PBEsol + Landauer transport run on interstitial O atom at the asymmetric 53° (12 -10 -2 3)/(-4 -6 10 13) GB in hcp Ru, MLFF-screened site, rank 12 out of 161 counting from the most stable, areal solute concentration 0.77 atoms/nm² (remark: the same calculation in r2SCAN missed its lab check on pure metals' clean boundaries; it moved off that site as it relaxed) finished: increase in resistance-area product over the clean boundary = 0.013 fΩ m², RA product = 0.800 fΩ m², average reflection probability of electrons arriving from the (12 -10 -2 3) grain = 52.2 %, average reflection probability of electrons arriving from the (-4 -6 10 13) grain = 59.4 %, Landauer conductance per unit area = 0.6974 ×10¹⁵ S/m²